First-principles data

Q: What does r²SCAN give for a free-standing (111) slab, 3.02 nm thick, of Al1 Sc1 (Pm-3m, No. 221) (31 atomic layers, Al-terminated on both sides, T = 300 K, transport along [1-21]) (remark: not checked against measurements)?
A: The width-normalised ballistic conductance for a chemical potential shift of -0.2 eV is 9.93 G₀/nm, the width-normalised ballistic conductance for a chemical potential shift of -0.1 eV is 9.47 G₀/nm, the width-normalised ballistic conductance for a chemical potential shift of +0.1 eV is 10.4 G₀/nm and the width-normalised ballistic conductance for a chemical potential shift of +0.2 eV is 11.3 G₀/nm.

Q: What does RPBE on rescaled r2SCAN geometries give for a free-standing 2.96 nm thick (110) film of Rh (Fm-3m) (22 atomic layers, 300 K, current along [001]) (remark: not checked against measurements; functionals differ widely on its moments)?
A: The ballistic-limit G/W is 57.5 G₀/nm, the area-normalized ballistic conductance is 1.49 ×10¹⁵ S/m², the ballistic G/A as a fraction of the bulk value is 0.639 and the ratio of electrical conductivity to that of the bulk for a common constant relaxation time is 0.415.

Q: What does PBEsol on rescaled r2SCAN geometries give for a free-standing (10-10) slab, 1.68 nm thick, of palladium silicide (P-62m, No. 189) ([0001] transport at 300 K, 21 atomic layers, two Pd-terminated surfaces with an as-cut outer Pd–Si interlayer distance of 0.34 Å) (remark: not checked against measurements)?
A: The ballistic-limit G/W is 6.82 G₀/nm, the area-normalized ballistic conductance is 0.316 ×10¹⁵ S/m², the ballistic G/A as a fraction of the bulk value is 0.662 and the ratio of electrical conductivity to that of the bulk for a common constant relaxation time is 0.491.

Q: What does RPBE on rescaled r2SCAN geometries give for a free-standing 0.7 nm thick (112) film of Al3Hf (I4/mmm) (D022 structure, 3 atomic layers, 300 K, current along [1-10]) (remark: not checked against measurements)?
A: The ballistic-limit G/W is 4.71 G₀/nm, the area-normalized ballistic conductance is 0.511 ×10¹⁵ S/m², the ballistic G/A as a fraction of the bulk value is 1.13 and the ratio of electrical conductivity to that of the bulk for a common constant relaxation time is 0.533.

Q: What does RPBE on rescaled r2SCAN geometries give for a free-standing (001) slab, 1.75 nm thick, of titanium monosilicide (Pnma, No. 62) (film of 28 atomic layers at 300 K, two Si/Ti surface layers, each 1.13 Å from the adjacent Si/Ti layer as cleaved, current flow parallel to [100]) (remark: not checked against measurements)?
A: The width-normalised ballistic conductance for a chemical potential shift of -0.2 eV is 5.83 G₀/nm, the width-normalised ballistic conductance for a chemical potential shift of -0.1 eV is 4.77 G₀/nm, the width-normalised ballistic conductance for a chemical potential shift of +0.1 eV is 4.98 G₀/nm and the width-normalised ballistic conductance for a chemical potential shift of +0.2 eV is 4.64 G₀/nm.

Q: What does PBEsol + non-self-consistent spin-orbit coupling on rescaled r2SCAN geometries give for a free-standing (10-10) slab, 0.8 nm thick, of Al3 Pd2 (P-3m1, No. 164) (7 atomic layers, Al-terminated on both sides, T = 300 K, transport along [0001]) (remark: not checked against measurements)?
A: The ballistic-limit G/W is 3.15 G₀/nm, the area-normalized ballistic conductance is 0.305 ×10¹⁵ S/m², the ballistic G/A as a fraction of the bulk value is 0.678 and the ratio of electrical conductivity to that of the bulk for a common constant relaxation time is 0.533.

Task: estimate the PBEsol on rescaled r2SCAN geometries result for a free-standing (100) slab, 0.85 nm thick, of dimolybdenum nitride (I41/amd, No. 141) (at 300 K, for charge transport in the [010] direction in a slab of 4 atomic planes) (remark: not checked against measurements).
Answer: width-normalised ballistic conductance for a chemical potential shift of -0.2 eV 8.83 G₀/nm, width-normalised ballistic conductance for a chemical potential shift of -0.1 eV 6.84 G₀/nm, width-normalised ballistic conductance for a chemical potential shift of +0.1 eV 6.67 G₀/nm and width-normalised ballistic conductance for a chemical potential shift of +0.2 eV 7.24 G₀/nm

Task: estimate the RPBE on rescaled r2SCAN geometries result for a free-standing (100) slab, 1.1 nm thick, of copper dialuminide (I4/mcm, No. 140) (11 atomic planes, both surfaces truncated at the Al plane 1.09 Å above the next Al plane, ordered array of 3.5 N adatoms per nm² on the upper surface, current in the [001] direction at 300 K) (remark: not checked against measurements; partly reconstructed from the ideal cut).
Answer: width-normalised ballistic conductance for a chemical potential shift of -0.2 eV 9.22 G₀/nm, width-normalised ballistic conductance for a chemical potential shift of -0.1 eV 9.31 G₀/nm, width-normalised ballistic conductance for a chemical potential shift of +0.1 eV 8.11 G₀/nm and width-normalised ballistic conductance for a chemical potential shift of +0.2 eV 8.30 G₀/nm

Task: estimate the RPBE on rescaled r2SCAN geometries result for a free-standing (100) slab, 0.67 nm thick, of niobium phosphide (I41md, No. 109) (4-atomic-layer slab, ordered Cl adsorption on the top side at a coverage of 2.6 × 10¹⁴ atoms/cm², conduction along [010] at 300 K) (remark: not checked against measurements).
Answer: ballistic-limit G/W 3.28 G₀/nm, area-normalized ballistic conductance 0.378 ×10¹⁵ S/m², ballistic G/A as a fraction of the bulk value 6.09, ratio of electrical conductivity to that of the bulk for a common constant relaxation time 3.21 and fraction of the adsorbate-free film's ballistic conductance along the same lattice direction 0.803

Q: What does PBEsol on rescaled r2SCAN geometries give for a free-standing (110) slab, 2.94 nm thick, of molybdenum disilicide (I4/mmm, No. 139) (13-atomic-layer slab, ordered O adsorption on the top side at a coverage of 5.6 × 10¹⁴ atoms/cm², conduction along [1-1-1] at 300 K) (remark: not checked against measurements)?
A: The width-normalised ballistic conductance for a chemical potential shift of -0.2 eV is 6.51 G₀/nm, the width-normalised ballistic conductance for a chemical potential shift of -0.1 eV is 6.52 G₀/nm, the width-normalised ballistic conductance for a chemical potential shift of +0.1 eV is 9.65 G₀/nm and the width-normalised ballistic conductance for a chemical potential shift of +0.2 eV is 10.0 G₀/nm.

Task: estimate the r²SCAN result for a free-standing (010) slab, 1.24 nm thick, of titanium disilicide (Fddd, No. 70) (shortest axis: a, longest axis: c, atomic layers: 18, termination: Si on both faces (cut 0.72 Å above the next Ti layer), top-face adsorbate: ordered O, coverage: 4.9 atoms/nm², temperature: 300 K, transport direction: [10-1]) (remark: not checked against measurements).
Answer: width-normalised ballistic conductance for a chemical potential shift of -0.2 eV 6.94 G₀/nm, width-normalised ballistic conductance for a chemical potential shift of -0.1 eV 7.22 G₀/nm, width-normalised ballistic conductance for a chemical potential shift of +0.1 eV 6.14 G₀/nm and width-normalised ballistic conductance for a chemical potential shift of +0.2 eV 5.73 G₀/nm

Task: estimate the PBEsol + non-self-consistent spin-orbit coupling on rescaled r2SCAN geometries result for a free-standing 0.71 nm thick (111) film of Au (Fm-3m) (3 atomic layers, with 6.8 O atoms/nm² adsorbed in an ordered layer on the top face, 300 K, current along [10-1]) (remark: not checked against measurements; partly reconstructed from the ideal cut).
Answer: ballistic-limit G/W 4.50 G₀/nm, area-normalized ballistic conductance 0.493 ×10¹⁵ S/m², ballistic G/A as a fraction of the bulk value 0.538, ratio of electrical conductivity to that of the bulk for a common constant relaxation time 0.381 and fraction of the adsorbate-free film's ballistic conductance along the same lattice direction 0.492

Task: estimate the PBEsol on rescaled r2SCAN geometries result for a free-standing (100) slab, 0.69 nm thick, of niobium arsenide (I41md, No. 109) (4-atomic-layer slab, ordered Cl adsorption on the top side at a coverage of 2.4 × 10¹⁴ atoms/cm², conduction along [001] at 300 K) (remark: not checked against measurements; a slightly lower magnetic state may exist).
Answer: ballistic-limit G/W 1.53 G₀/nm, area-normalized ballistic conductance 0.172 ×10¹⁵ S/m², ballistic G/A as a fraction of the bulk value 7.76 and ratio of electrical conductivity to that of the bulk for a common constant relaxation time 5.39

Q: What does r²SCAN give for a free-standing (11-20) slab, 0.65 nm thick, of molybdenum phosphide (P-6m2, No. 187) (4-atomic-layer slab, ordered Cl adsorption on the top side at a coverage of 5.6 × 10¹⁴ atoms/cm², conduction along [0001] at 300 K) (remark: not checked against measurements; magnetic here, unlike the bulk, perhaps spuriously; functionals differ widely on its moments; the adsorbed atoms are so close that they probably repel and overlap)?
A: The ballistic-limit G/W is 3.90 G₀/nm, the area-normalized ballistic conductance is 0.466 ×10¹⁵ S/m², the ballistic G/A as a fraction of the bulk value is 0.635, the ratio of electrical conductivity to that of the bulk for a common constant relaxation time is 0.369, the percentage of ballistic conductance carried by majority-spin electrons is 46 % and the fraction of the adsorbate-free film's ballistic conductance along the same lattice direction is 0.802.

Q: What does PBEsol + non-self-consistent spin-orbit coupling on rescaled r2SCAN geometries give for a free-standing (111) slab, 0.35 nm thick, of purple gold (Fm-3m, No. 225) ([1-21] transport at 300 K, 3 atomic layers, two Al-terminated surfaces with an as-cut outer Al–Au interlayer distance of 0.87 Å) (remark: not checked against measurements)?
A: The width-normalised ballistic conductance for a chemical potential shift of -0.2 eV is 4.49 G₀/nm, the width-normalised ballistic conductance for a chemical potential shift of -0.1 eV is 4.47 G₀/nm, the width-normalised ballistic conductance for a chemical potential shift of +0.1 eV is 4.29 G₀/nm and the width-normalised ballistic conductance for a chemical potential shift of +0.2 eV is 3.74 G₀/nm.

Task: estimate the PBEsol on rescaled r2SCAN geometries result for a free-standing 1.17 nm thick (001) film of TaAs (I41md) (8 atomic layers, unlike faces with the top one Ta-terminated, with 8.4 N atoms/nm² adsorbed in an ordered layer on the top face, 300 K, current along the more conductive in-plane <100> axis) (remark: not checked against measurements).
Answer: width-normalised ballistic conductance for a chemical potential shift of -0.2 eV 7.04 G₀/nm, width-normalised ballistic conductance for a chemical potential shift of -0.1 eV 7.55 G₀/nm, width-normalised ballistic conductance for a chemical potential shift of +0.1 eV 4.11 G₀/nm and width-normalised ballistic conductance for a chemical potential shift of +0.2 eV 3.42 G₀/nm